With HSE06+D3(BJ), we obtain for TiVSe₃Te (Pm, No. 6) a net spin moment of 0.26 Bohr magnetons per atom.
Calculations on CrVMoN3 (P3m1) (on the lattice of CrVZrN3) with PBEsol (remark: doubtful) yield a net spin moment of 0.19 Bohr magnetons per atom.
With r2SCAN, we obtain for VZnInF₆ (P312, No. 149) (magnetic moments reversed on every other (101̄1) plane) a net spin moment of 0.00 Bohr magnetons per atom.
With r2SCAN, we obtain for Co8Pt (I4/mmm) a net spin moment of 1.72 Bohr magnetons per atom.
Calculations on RhSeSO₈ (Cm, No. 8) (external pressure of 4 GPa) with rev-vdW-DF2 yield a net spin moment of 0.09 Bohr magnetons per atom.
With PBEsol+SOC, we obtain for FeHfSr₂O₆ (Fm3̄m, No. 225) a net spin moment of 0.20 Bohr magnetons per atom.
Calculations on In₄Al₈Fe₉ (P1, No. 1) (biaxially strained by +2.25% in the (100) plane, cell otherwise fixed) with PBEsol yield a net spin moment of 0.78 Bohr magnetons per atom.
Calculations on Co₂TiGe (Pm3̄m, No. 221) with PBEsol yield a net spin moment of 0.41 Bohr magnetons per atom. When Co2TiGe (phase not stated) is measured, the saturation moment per atom is 0.485 μB (5 K, SQUID magnetometry).